According to r2SCAN, Al4Si3 (P-4m2) has a net magnetic moment μ of 0.00 μB/atom.

At the SCAN level, La₄Ga₂SbP (Amm2) shows a net magnetic moment μ of 0.00 μB/atom.

At the r²SCAN+U level, Zn₃Cr₂O₈ (Cmce) shows a net magnetic moment μ of 0.15 μB/atom.

According to r2SCAN, Mg3Fe4Pd6ZnAl6 (Pmmm) has a net magnetic moment μ of 0.00 μB/atom.

At the r2SCAN level, ScMn2Ga2 (I4/mmm) shows a net magnetic moment μ of 0.00 μB/atom.

According to r2SCAN, Sr₂CaH₆ (P2₁/c) has a net magnetic moment μ of 0.00 μB/atom.

According to r2SCAN, YHf₃N₅ (R3) has a net magnetic moment μ of 0.00 μB/atom.

At the r²SCAN+U level, MnFeO₃ (C2/c) shows a net magnetic moment μ of 0.00 μB/atom.

According to r2SCAN, K₂MgMn₂P₂F₂ (I4/mmm) has a net magnetic moment μ of 0.00 μB/atom.

According to r2SCAN, TaMn₂C₂ (R3̄m) has a net magnetic moment μ of 0.97 μB/atom.

According to r²SCAN+rVV10, Sb₂Po (P3̄m1) has a net magnetic moment μ of 0.00 μB/atom.

At the r2SCAN level, Sr2AlSbO5 (P-1) shows a net magnetic moment μ of 0.00 μB/atom.

According to r²SCAN+rVV10, RuRhInSb4 (Pc) has a net magnetic moment μ of 0.00 μB/atom.

At the r2SCAN level, Mo4Si (Cmmm) shows a net magnetic moment μ of 0.00 μB/atom.

According to r2SCAN, Cu3Au-type Ni₃Pt has a net magnetic moment μ of 0.71 μB/atom. As measured, Ni3Pt (Pm-3m) has a saturation moment per atom of 0.415 μB (Cu3Au type, 0 K, ordered state).

According to r2SCAN, TiNbWAu (P4/nmm) has a net magnetic moment μ of 0.00 μB/atom.

At the PBEsol level, Co3Zn3C (Fd-3m) shows a net magnetic moment μ of 0.00 μB/atom.

According to r²SCANh, KNaNdTaO₅ (P4/nmm) (remark: 4f moments left out) has a net magnetic moment μ of 0.00 μB/atom.

At the r²SCAN+U+rVV10 level, La2BiNiO6 (P-1) shows a net magnetic moment μ of 0.00 μB/atom.

At the r²SCAN+U level, V₂MoO₅ (C2/c) shows a net magnetic moment μ of 0.00 μB/atom.

At the r2SCAN level, Sc₂Zr₂Ta₇C₉ (R3̄m) shows a net magnetic moment μ of 0.00 μB/atom.

According to r2SCAN, beta-dimolybdenum nitride has a net magnetic moment μ of 0.00 μB/atom.

At the r2SCAN level, PtSi₂O₆ (C2/c) shows a net magnetic moment μ of 0.00 μB/atom.

According to r²SCAN+rVV10, Li5InTe4 (P-42m) has a net magnetic moment μ of 0.00 μB/atom.

According to r2SCAN, BaGe2NbN5 (Pna21) has a net magnetic moment μ of 0.00 μB/atom.

According to r²SCAN+rVV10, PmTaBr₈ (P2₁/c) (remark: 4f moments left out) has a net magnetic moment μ of 0.00 μB/atom.

At the r²SCAN+rVV10 level, CdI2-type zirconium(IV) selenide shows a net magnetic moment μ of 0.00 μB/atom.

According to r2SCAN, MnPd₂Zn (Pmma) has a net magnetic moment μ of 0.00 μB/atom.

According to r2SCAN, Eu₃Dy₂Si₃ (P4/mmm) (remark: 4f moments left out; the magnetic order is undecided) has a net magnetic moment μ of 0.00 μB/atom.

According to r²SCAN+rVV10, Ag₂HgGeTe₄ (I4̄) has a net magnetic moment μ of 0.00 μB/atom.

At the r2SCAN level, Ti₂ReO₆ (P2₁/c) shows a net magnetic moment μ of 0.00 μB/atom.

At the r2SCAN level, CuSc3O5 (P3m1) shows a net magnetic moment μ of 0.00 μB/atom.